Task: estimate the DFT-LDA result for MgVO3 in Cmcm, orthorhombic ((100) plane strained biaxially by +1.6%, remaining dimensions unchanged).
Answer: magnetic moment 0.20 μ_B/atom

Task: estimate the DFT-LDA result for In2SnS in I-42d (+1.5% biaxial strain in the (001) plane).
Answer: average volume per atom 29.9 Å3/atom

Task: estimate the GGA-PBEsol result for Mg2In2O5 in R3m, rhombohedral.
Answer: formation energy per atom -2.03 eV atom⁻¹

Task: estimate the DFT-LDA result for ScBi3Se4Cl4 in Cm, monoclinic.
Answer: average electron effective mass 0.31 m_e

Q: What does r2SCAN meta-GGA give for ordered Mg0.5Hg0.5Se in R3m, rhombohedral (remark: without LO-TO splitting)?
A: The highest optical phonon frequency at Γ is 271 1/cm.

Q: What does r2SCAN+D3(BJ) give for Ti2S2SeTe in P3m1, trigonal (remark: without LO-TO splitting)?
A: The highest optical phonon frequency at Γ is 373 1/cm.

Task: estimate the r2SCAN+rVV10 result for SrCa2Si in P4/mmm, tetragonal.
Answer: formation energy per atom -0.17 eV atom⁻¹

Q: What does BEEF-vdW give for BaAgO2 in P4/mmm?
A: The formation energy per atom is -1.53 eV atom⁻¹.

Task: estimate the r2SCAN+D3(BJ)-ATM result for HgZnSn2Sb4 in I-4, tetragonal ([110]–[001] shear strain: +4.5%).
Answer: E_strain 6.233 meV/atom and shearing stress (τ) 1.378 GPa

Task: estimate the SevenNet-0 (machine-learned potential) result for Mg3SSeTe in Cm, monoclinic.
Answer: formation energy per atom -1.17 eV atom⁻¹

Task: estimate the DFT-LDA result for Bi3O4Cl in P4/mmm, tetragonal (lattice fixed to that of Bi3O4Br) (remark: without LO-TO splitting).
Answer: highest optical phonon frequency at Γ 498 1/cm

Q: What does GGA-PBEsol give for Hf3MoN in Pm-3m, cubic?
A: The N(E) within ~0.2 eV of EF is 0.570 states/eV per atom, the VRH shear modulus G is 86.80 GPa, the Hill Young's modulus EH is 225.8 GPa, the elastic stiffness constant C11 is 282.2 GPa, the elastic stiffness constant C12 is 142.2 GPa and the elastic stiffness constant C44 is 100.3 GPa.

Task: estimate the r2SCAN meta-GGA result for HfTa2 in P-6m2, hexagonal (lattice fixed to that of HfZr2).
Answer: mean NN distance 2.979 Å and mean radius of the first coordination shell around the tantalum site 3.224 Å

Task: estimate the r2SCAN meta-GGA result for CaLaCoCu in Amm2, orthorhombic (remark: doubtful).
Answer: average Fermi velocity 3.033 10⁵ m/s

Task: estimate the GGA-PBEsol result for NiCoO2 in R-3m, rhombohedral ((0001) plane strained biaxially by +3.6%, remaining dimensions unchanged).
Answer: N(E) within ~0.2 eV of EF 0.545 states/eV per atom, average Fermi velocity 2.000 10⁵ m/s, E_strain 29.38 meV/atom and mean in-plane stress (negative in compression) 12.96 GPa

Q: What does GGA-PBEsol give for Pb5SnS4Se2 in P-3m1?
A: The average volume per atom is 26.2 Å3/atom.